Simulation summary

## HfO₂(1̄11) (monoclinic, hydroxylated, 2.3 terminal OH nm⁻² + 2.3 bridging OH nm⁻²), surface O atom (bonded to 3 Hf, and to Hf of the adsorbate; 1.5 Å below the adsorbate-free surface's top heavy atom) beside the adsorbed product of the step O-H* + O-Hf(C5H5)(NMe2)2* → (O)2Hf(C5H5)(NMe2)* + HNMe2 (earlier: HfCp(NMe2)3 binds at O-H and loses NMe2 as HNMe2), surface coverage 0.76 nm⁻²
r2SCAN+rVV10 results
remark: the product may have lower forms
smallest bond length d(O–Hf): 2.07 Å
d_max(O–Hf): 2.24 Å
O(surface)-Hf(adsorbate) bond distance: 2.78 Å